Calculated properties

r²SCAN gives Rb3CO3F in R-3c a heat of formation of -2.1 eV/atom.
r²SCAN predicts that Mn4Fe3Al in Pmmm has a heat of formation of 0.0 eV/atom.
r²SCAN gives WSi35C36 in P3m1 a heat of formation of -0.2 eV/atom.
r²SCAN predicts that Au7CdAl2 in I4/mmm has a heat of formation of -0.3 eV/atom.
r²SCAN predicts that Ga24RhCo11 in I4/mmm has a heat of formation of -0.2 eV/atom.
r²SCAN+rVV10 predicts that MgAl(HAsO4)(AsO4)·2H2O in P21 has a heat of formation of -1.7 eV/atom.
r²SCAN+rVV10 predicts that CsI4 in P21/c has a heat of formation of -0.8 eV/atom.
r²SCAN predicts that Zn5Cu2Ru in I4/mmm has a heat of formation of -0.1 eV/atom.
HSE predicts that CaBi2Se4 in P2/m has a heat of formation of -0.9 eV/atom.
r²SCAN predicts that RuLa5Te4 in C2/m has a heat of formation of -1.5 eV/atom.
r²SCAN gives VHfSi in P4/nmm a heat of formation of -0.8 eV/atom.
r²SCANh gives MgCa7Ge16O40 in Cm a heat of formation of -2.3 eV/atom.
r²SCAN gives In2Ni3Se2 shandite a heat of formation of -0.4 eV/atom.
r²SCAN gives LiLaW2O8 in P-1 a heat of formation of -2.7 eV/atom.
r²SCANh gives In16ZnCa7O32 in P-43m a heat of formation of -2.2 eV/atom.
r²SCAN+rVV10 gives half-Heusler PdYSb a heat of formation of -1.2 eV/atom.
r²SCAN predicts that Zr3CuS in Cmcm has a heat of formation of -0.8 eV/atom.
HSE gives ZrMgO3 in R3c a heat of formation of -3.2 eV/atom.
r²SCAN predicts that Ga2Cu2Pa in I4/mmm has a heat of formation of -0.3 eV/atom.
r²SCAN+U predicts that Nb8Co8ZnSr15O48 in P1 has a heat of formation of -2.7 eV/atom.
r²SCAN gives Hf7Pd16CuSn8 in Fm-3m a heat of formation of -0.7 eV/atom.
r²SCAN+rVV10 gives Bi2Ba3O in Pbam a heat of formation of -1.7 eV/atom.
r²SCAN predicts that BiYCaSrO6 in P-1 has a heat of formation of -2.7 eV/atom.
r²SCAN+rVV10 predicts that Zn3MoN4 in Pmn21 has a heat of formation of -0.4 eV/atom.